DFT results

orthorhombic ZrPr2S5 (Pnma), at 600 K | r²SCAN | lattice thermal conductivity along the a axis: 1.2 W/mK | LTC along the b-axis: 1.8 W/mK | κ_L,c: 1.5 W/mK
MnSb2O6 (P-31m), at 600 K | r2SCAN+U | lattice thermal conductivity along the a axis: 5.9 W/mK | LTC along the b-axis: 5.9 W/mK | κ_L,c: 3.0 W/mK